DFT results

Q: What does harmonic transition-state theory on RPBE//rev-vdW-DF2 give for [CH<sub>3</sub>][N]1[Si]2[N]([CH<sub>3</sub>])[C]12[CH<sub>3</sub>](ads) → cyclo[C(CH<sub>3</sub>)N(CH<sub>3</sub>)SiN(CH<sub>3</sub>)](ads) on Ru(10-11) (remark: a bond is so stretched that an adsorbate may be little more than its pieces; further bonds break past the saddle)?
A: The log10(k<sub>f</sub>/s⁻¹) at 200 °C is 11.5, the log10(k<sub>f</sub>/s⁻¹) at 300 °C is 11.7 and the log10(k<sub>f</sub>/s⁻¹) at 400 °C is 12.0.